Calculated properties

Be₂MgH₆ in P-31m, No. 162
functional: r2SCAN meta-GGA
bulk modulus K: 72 GPa